First-principles data

β-Mn-type Mo$_3$Al$_2$C(0 0 1) (film 5.1 angstroms in thickness) was studied in PET-OMAD-S (machine-learned potential), where its surface formation energy equals 2.69 J/m2.

rhombohedral Mg1 N2 V1(11$\bar{2}$0) [R$\bar{3}$m, No. 166] (film 4.3 angstroms in thickness) was studied in r2SCAN, where its surface formation energy equals 2.44 J/m2.

orthorhombic Hf1 Sr2 Te4(1 0 0) [Pbam, No. 55] (film 8.2 angstroms in thickness) was studied in HSE06, where its surface formation energy equals 0.54 J/m2.

orthorhombic Au1 Ca4 N2 Sn1(0 1 0) [Amm2, No. 38] (film 8.7 angstroms in thickness) was studied in optB88-vdW (remark: doubtful: it includes the strain energy of another functional's geometry), where its surface formation energy equals 1.20 J/m2.

Within PET-OMat-S (machine-learned potential), tetragonal Au2 Rh1 Zn3(1 1 0) [P4/mmm, No. 123] (film 4.3 angstroms in thickness) is found to have a surface formation energy of 0.98 J/m2.

orthorhombic P2 Pd1 Rb2(1 0 0) [Cmcm, No. 63] (film 6.5 angstroms in thickness) was studied in vdW-DF-C09 (remark: doubtful: it includes the strain energy of another functional's geometry), where its surface formation energy equals 0.37 J/m2.

tetragonal In1 La3 Mg2(1 1 0) [P4/mmm, No. 123] (film 11.0 angstroms in thickness) was studied in HSE06 (remark: doubtful: it includes the strain energy of another functional's geometry), where its surface formation energy equals 0.81 J/m2.

Within PBEsol, tetragonal In2 Se1 Sn1(1 1 0) [I$\bar{4}$2d, No. 122] (film 6.7 angstroms in thickness) is found to have a surface formation energy of 0.42 J/m2.

The (100) surface of D022 MoNi3 [I4/mmm] (7.1 Å film) was studied in HISS (remark: doubtful: it includes the strain energy of another functional's geometry), where its surface formation energy equals 2.83 J/m2.

A (0 0 1) slab of cubic Cr (chromium) [Pm$\bar{3}$n, No. 223] (film 6.2 angstroms in thickness) was studied in PBEsol, where its surface formation energy equals 3.78 J/m2. Experimentally, Cr (bcc, Im-3m) has a mean surface energy of 2.2 J/m².

A (1 0 0) slab of orthorhombic AgAlS$_2$ (silver aluminum sulfide) [Pna2$_1$, No. 33] (film 9.9 angstroms in thickness) was studied in HSE06, where its surface formation energy equals 0.49 J/m2.

Within HSE06, the (11-20) surface of Hf4SnC2Se [P-6m2] (8.4 Å film) (remark: doubtful: it includes the strain energy of another functional's geometry) is found to have a surface formation energy of 2.17 J/m2.

monoclinic Ag1 Cd1 In1 S3(0 1 0) [Cm, No. 8] (film 8.1 angstroms in thickness) was studied in r2SCAN+D3(BJ)+SOC (remark: doubtful: it includes the strain energy of another functional's geometry), where its surface formation energy equals 0.54 J/m2.

Within r2SCAN, zircon gadolinium vanadate(1 0 0) (film 10.8 angstroms in thickness) is found to have a surface formation energy of 0.62 J/m2.

Within MS-PBEl, cubic Al1 Au2 Ti1(1 1 0) [Fm$\bar{3}$m, No. 225] (film 11.3 angstroms in thickness) (remark: doubtful: it includes the strain energy of another functional's geometry) is found to have a surface formation energy of 1.40 J/m2.

Within PET-MAD-S 1.6 (machine-learned potential), hexagonal Au1 Cu1 Si2 Y2(11$\bar{2}$0) [P$\bar{6}$m2, No. 187] (film 4.2 angstroms in thickness) is found to have a surface formation energy of 1.49 J/m2.

tetragonal Fe1 Ru3 Sc4(1 0 0) [I4/mmm, No. 139] (film 11.2 angstroms in thickness) was studied in r2SCAN, where its surface formation energy equals 1.90 J/m2.

Within PBEsol, a (0 0 1) slab of orthorhombic In$_2$Se (indium(I) selenide) [Cmcm, No. 63] (film 6.0 angstroms in thickness) is found to have a surface formation energy of 0.30 J/m2.

Within r2SCAN, orthorhombic In1 Ni8 Sn2(0 0 1) [Immm, No. 71] (film 5.5 angstroms in thickness) is found to have a surface formation energy of 1.95 J/m2.

The (110) surface of WAu [Pm-3m] (9.0 Å film) was studied in optB88-vdW (remark: doubtful: it includes the strain energy of another functional's geometry), where its surface formation energy equals 0.84 J/m2.

Within HSE06, tetragonal Au4 Rh1 Y5(1 1 0) [P4/mmm, No. 123] (film 7.5 angstroms in thickness) (remark: doubtful: it includes the strain energy of another functional's geometry) is found to have a surface formation energy of 1.07 J/m2.

The (010) surface of MgZn2Se2Te [Cm] (6.2 Å film) was studied in MACE-MPA-0 (machine-learned potential), where its surface formation energy equals 0.32 J/m2.

orthorhombic Ga2 Hf1 Pd1(1 0 0) [Pnma, No. 62] (film 9.8 angstroms in thickness) was studied in r2SCAN, where its surface formation energy equals 1.86 J/m2.

The (10-10) surface of RhCo3Pt2 [P-3m1] (9.2 Å film) was studied in r2SCAN, where its surface formation energy equals 2.02 J/m2.

Within MACE-MPA-0 (machine-learned potential), tetragonal Ir4 Rh3(1 0 1) [I4/mmm, No. 139] (film 8.0 angstroms in thickness) is found to have a surface formation energy of 2.77 J/m2.

rhombohedral Cd4 S4 Te1 Zn1(11$\bar{2}$0) [R3m, No. 160] (film 8.3 angstroms in thickness) was studied in r2SCAN, where its surface formation energy equals 0.29 J/m2.

tetragonal As1 Cu4(1 1 0) [I4/m, No. 87] (film 4.1 angstroms in thickness) was studied in r2SCAN+D3(BJ) (remark: doubtful: it includes the strain energy of another functional's geometry), where its surface formation energy equals 2.09 J/m2.

Within r2SCAN, monoclinic Ag1 Co1 Cu1(1 0 0) [C2/m, No. 12] (film 11.9 angstroms in thickness) is found to have a surface formation energy of 1.51 J/m2.

The (10-10) surface of Sc4IrCu2Al [R-3m] (4.0 Å film) was studied in HSE06 (remark: doubtful: it includes the strain energy of another functional's geometry), where its surface formation energy equals 1.60 J/m2.

Within PBEsol, tetragonal Ag3 Pd4(0 0 1) [I4/mmm, No. 139] (film 14.0 angstroms in thickness) is found to have a surface formation energy of 1.15 J/m2.

Within EAM (force field), tetragonal Ag2 Au5 Cu1(1 0 0) [I4/mmm, No. 139] (film 8.0 angstroms in thickness) is found to have a surface formation energy of 1.10 J/m2.

Within HSEsol, tetragonal Ni3 Ta2(1 0 0) [P4/nmm, No. 129] (film 6.3 angstroms in thickness) (remark: doubtful: it includes the strain energy of another functional's geometry) is found to have a surface formation energy of 3.35 J/m2.